Simulation summary

crystal; symmetry; method; result
O1 Sc1 Ti1; P4/nmm; r2SCAN meta-GGA; "Sc 3d orbital occupancy per atom 1.7; occupied Sc 3d band center relative to the Fermi level -3.12 eV; Ti 3d orbital occupancy per atom 2.9; occupied Ti 3d band center relative to the Fermi level -1.10 eV; O 2p orbital occupancy per atom 5.0; occupied O 2p band center relative to the Fermi level -6.71 eV"
Ag1 In1 Ni4; F-43m; r2SCAN meta-GGA; "In 5p orbital occupancy per atom 2.5; occupied In 5p band center relative to the Fermi level -4.14 eV"
Cd1 O11 P4; P-1; r2SCAN meta-GGA; "Cd 4d orbital occupancy per atom 10; occupied Cd 4d band centre relative to the VBM -5.21 eV; P 3p orbital occupancy per atom 1.1; occupied P 3p band centre relative to the VBM -6.05 eV; O 2p orbital occupancy per atom 4.9; occupied O 2p band centre relative to the VBM -3.20 eV"
Ag1 In2 Sc1; P4/mmm; r2SCAN meta-GGA; "Sc 3d orbital occupancy per atom 2.0; occupied Sc 3d band center relative to the Fermi level -1.46 eV; Ag 4d orbital occupancy per atom 9.8; occupied Ag 4d band center relative to the Fermi level -5.00 eV; In 5s orbital occupancy per atom 1.2; occupied In 5s band center relative to the Fermi level -5.62 eV"
Hf4Ir5Zn; P4/mmm; r2SCAN meta-GGA; "Hf 5d orbital occupancy per atom 3.0; occupied Hf 5d band center relative to the Fermi level -3.79 eV; Ir 5d orbital occupancy per atom 8.0; occupied Ir 5d band center relative to the Fermi level -3.48 eV; Zn 3d orbital occupancy per atom 10; occupied Zn 3d band center relative to the Fermi level -7.73 eV"
Al1 Eu1 H6 Na1; F-43m; r2SCAN meta-GGA; "H 1s orbital occupancy per atom 1.2; occupied H 1s band centre relative to the VBM -5.01 eV"
Cl1 Nb3 O7; Pnma; r2SCAN meta-GGA; "Nb 4d orbital occupancy per atom 2.5; occupied Nb 4d band centre relative to the VBM -3.73 eV; O 2p orbital occupancy per atom 4.8; occupied O 2p band centre relative to the VBM -2.57 eV; Cl 3p orbital occupancy per atom 5.5; occupied Cl 3p band centre relative to the VBM -0.90 eV"
Mn1 Nb3 Ta4; P4/mmm; r2SCAN meta-GGA; "Ta 5d orbital occupancy per atom 4.0; occupied Ta 5d band center relative to the Fermi level -1.89 eV; Nb 4d orbital occupancy per atom 4.3; occupied Nb 4d band center relative to the Fermi level -1.78 eV; Mn 3d orbital occupancy per atom 5.9; occupied Mn 3d band center relative to the Fermi level -1.59 eV"
Cu2 Sc1 Zr1; Cmcm; r2SCAN meta-GGA; "Sc 3d orbital occupancy per atom 2.0; occupied Sc 3d band center relative to the Fermi level -1.78 eV; Zr 4d orbital occupancy per atom 3.2; occupied Zr 4d band center relative to the Fermi level -1.87 eV; Cu 3d orbital occupancy per atom 9.6; occupied Cu 3d band center relative to the Fermi level -3.50 eV"
Eu1 Ga2 Ir1; Cmcm; r2SCAN meta-GGA; "Eu 5d orbital occupancy per atom 1.7; occupied Eu 5d band center relative to the Fermi level -3.12 eV; Eu 4f orbital occupancy per atom 6.8; occupied Eu 4f band center relative to the Fermi level -0.37 eV; Ir 5d orbital occupancy per atom 8.1; occupied Ir 5d band center relative to the Fermi level -2.71 eV"
Cu1 La3 O1; Pnma; r2SCAN meta-GGA; "O 2p orbital occupancy per atom 4.7; occupied O 2p band center relative to the Fermi level -5.10 eV"
D024 HfPd3; P63/mmc; r2SCAN meta-GGA; "Hf 5d orbital occupancy per atom 2.7; occupied Hf 5d band center relative to the Fermi level -3.60 eV; Pd 4d orbital occupancy per atom 9.3; occupied Pd 4d band center relative to the Fermi level -3.68 eV"
YCoNiP2; I-4m2; r2SCAN meta-GGA; "P 3p orbital occupancy per atom 3.7; occupied P 3p band center relative to the Fermi level -5.50 eV"
Bi1 In4 Pd15; P4/mmm; r2SCAN meta-GGA; "Bi 6s orbital occupancy per atom 1.7; occupied Bi 6s band center relative to the Fermi level -11.18 eV; Bi 6p orbital occupancy per atom 2.9; occupied Bi 6p band center relative to the Fermi level -4.59 eV"
As1 Ca1 I6 Tl1; P312; r²SCAN+rVV10; "I 5p orbital occupancy per atom 5.3; occupied I 5p band centre relative to the VBM -1.56 eV"
C9H20N2O4; P21; r²SCAN+rVV10; "C 2p orbital occupancy per atom 2.7; occupied C 2p band centre relative to the VBM -4.43 eV; H 1s orbital occupancy per atom 0.6; occupied H 1s band centre relative to the VBM -5.10 eV; O 2p orbital occupancy per atom 4.7; occupied O 2p band centre relative to the VBM -2.35 eV"
Cu1 F8 H2 Rb1; C2/m; r2SCAN meta-GGA; "Rb 4p orbital occupancy per atom 6.0; occupied Rb 4p band centre relative to the VBM -6.10 eV; Cu 3d orbital occupancy per atom 8.4; occupied Cu 3d band centre relative to the VBM -4.92 eV; H 1s orbital occupancy per atom 0.3; occupied H 1s band centre relative to the VBM -4.96 eV"
CePd2Si; Pnma; r2SCAN meta-GGA; "Si 3p orbital occupancy per atom 2.9; occupied Si 3p band center relative to the Fermi level -3.29 eV"
Al1 Cs1 Cu1 F6; Imma; r²SCAN+U; "F 2p orbital occupancy per atom 5.7; occupied F 2p band centre relative to the VBM -3.06 eV"
Au1 Br6 Rb2 Sb1; P1; r²SCAN+rVV10; "Rb 4p orbital occupancy per atom 6.0; occupied Rb 4p band centre relative to the VBM -10.24 eV; Au 5d orbital occupancy per atom 9.7; occupied Au 5d band centre relative to the VBM -2.45 eV; Sb 5s orbital occupancy per atom 1.9; occupied Sb 5s band centre relative to the VBM -7.76 eV"
SrZnIn2; Cmcm; r2SCAN meta-GGA; "Zn 3d orbital occupancy per atom 10; occupied Zn 3d band center relative to the Fermi level -7.71 eV; In 5s orbital occupancy per atom 1.5; occupied In 5s band center relative to the Fermi level -5.42 eV; In 5p orbital occupancy per atom 2.7; occupied In 5p band center relative to the Fermi level -2.58 eV"
Cu2 Sc1 Sn2; I4/mmm; r2SCAN meta-GGA; "Sc 3d orbital occupancy per atom 1.9; occupied Sc 3d band center relative to the Fermi level -1.82 eV; Cu 3d orbital occupancy per atom 9.8; occupied Cu 3d band center relative to the Fermi level -3.54 eV; Sn 5s orbital occupancy per atom 1.4; occupied Sn 5s band center relative to the Fermi level -8.34 eV"
Au1 La4 Na1 O8; Cmmm; r2SCAN meta-GGA; "O 2p orbital occupancy per atom 4.8; occupied O 2p band centre relative to the VBM -1.64 eV"
Ba6Bi2PSe; P21/c; r²SCAN+rVV10; "Ba 5p orbital occupancy per atom 6.0; occupied Ba 5p band center relative to the Fermi level -14.47 eV; Bi 6s orbital occupancy per atom 1.9; occupied Bi 6s band center relative to the Fermi level -10.41 eV; Bi 6p orbital occupancy per atom 4.9; occupied Bi 6p band center relative to the Fermi level -1.89 eV"